DFT results

[r2SCAN meta-GGA] ordered Ta₂CSi₀.₅Ge₀.₅ (space group P6̄m2), neutral C monovacancy, 32-atom cell: avg. 1NN radial relaxation around the defect (+ outward, − inward) = -0.010 Å, largest atomic shift in the host crystal = 0.049 Å
[r2SCAN meta-GGA] Mn3Fe4Co2Ni (space group Pmmm), (110) surface, 8.0 Å film (remark: doubtful): electron work function = 4.99 eV
[PBEsol+DMFT] Hf₂Ni₂Zn₃ (space group C2/m), (100) slab, 4.1 Å film: largest lasting magnetic moment of any d shell in the paramagnetic regime = 0.049 μB, max. d-shell μ_inst = 0.980 μB, quasiparticle mass enhancement 1/Z = 1.083
[GAM] BaYIn₂ (space group P4/mmm), (110) slab, 11.0 Å film: electron work function = 2.95 eV